{"compound": "Sc3MnRh4", "space_group": "P4/mmm", "method": "r²SCAN", "mean interband ε2 from 800 to 2500 nm": 48}
{"compound": "Au6Zn2In", "space_group": "C2/m, monoclinic", "method": "r²SCAN", "mean interband ε2 from 800 to 2500 nm": 40}
{"compound": "Zr5Ru4Pd", "space_group": "P4/mmm", "method": "r²SCAN", "mean interband ε2 from 800 to 2500 nm": 38}
{"compound": "HfTi3C2As2", "space_group": "P3m1, trigonal", "method": "r²SCAN", "mean interband ε2 from 800 to 2500 nm": 19}
{"compound": "MgPtAuZn", "space_group": "I-4m2, tetragonal", "method": "r²SCAN", "mean interband ε2 from 800 to 2500 nm": 25}
{"compound": "LaPd5P", "space_group": "P4/mmm", "method": "r²SCAN", "mean interband ε2 from 800 to 2500 nm": 23}
{"compound": "Ba3Rh2Sn4", "space_group": "C2/m, monoclinic", "method": "r²SCAN", "mean interband ε2 from 800 to 2500 nm": 23}
{"compound": "Zr5AlSn3", "space_group": "P63/mcm, hexagonal", "method": "r²SCAN", "mean interband ε2 from 800 to 2500 nm": 27}
{"compound": "PdPt4Au2", "space_group": "Cmmm, orthorhombic", "method": "r²SCAN", "mean interband ε2 from 800 to 2500 nm": 62}
{"compound": "Ba2Pt6SiB", "space_group": "R-3m, rhombohedral", "method": "r²SCAN", "mean interband ε2 from 800 to 2500 nm": 33}
{"compound": "TaFeNiIr", "space_group": "Pmmm, orthorhombic", "method": "r²SCAN", "mean interband ε2 from 800 to 2500 nm": 30}
{"compound": "SrPt5Au7", "space_group": "Imm2, orthorhombic", "method": "r²SCAN", "mean interband ε2 from 800 to 2500 nm": 42}
{"compound": "Ti3TaGa2N2", "space_group": "P3m1, trigonal", "method": "r²SCAN", "mean interband ε2 from 800 to 2500 nm": 31}
{"compound": "U4C2N", "space_group": "R-3m, rhombohedral", "method": "r²SCAN", "mean interband ε2 from 800 to 2500 nm": 27}
{"compound": "YCo6Si6", "space_group": "P6/mmm", "method": "r²SCAN", "mean interband ε2 from 800 to 2500 nm": 28}
{"compound": "Ca2CuSn2", "space_group": "C2/m, monoclinic", "method": "r²SCAN", "mean interband ε2 from 800 to 2500 nm": 11}
{"compound": "ThRhP", "space_group": "P63/mmc, hexagonal", "method": "r²SCAN", "mean interband ε2 from 800 to 2500 nm": 19}
{"compound": "BaMg2InSi", "space_group": "I4mm", "method": "r²SCAN", "mean interband ε2 from 800 to 2500 nm": 14}
{"compound": "YVB4", "space_group": "P6/mmm, hexagonal", "method": "r²SCAN", "mean interband ε2 from 800 to 2500 nm": 33}
{"compound": "Rh3IrIn4", "space_group": "P4/mmm, tetragonal", "method": "r²SCAN", "mean interband ε2 from 800 to 2500 nm": 17}
{"compound": "TiIrPtAl", "space_group": "I-4m2, tetragonal", "method": "r²SCAN", "mean interband ε2 from 800 to 2500 nm": 31}
{"compound": "CaYSb", "space_group": "I4/mmm, tetragonal", "method": "r²SCAN+rVV10", "mean interband ε2 from 800 to 2500 nm": 12}
{"compound": "RhPt5B3", "space_group": "C2/m, monoclinic", "method": "r²SCAN", "mean interband ε2 from 800 to 2500 nm": 21}
{"compound": "Zr4In2N", "space_group": "I41/amd, tetragonal", "method": "r²SCAN", "mean interband ε2 from 800 to 2500 nm": 33}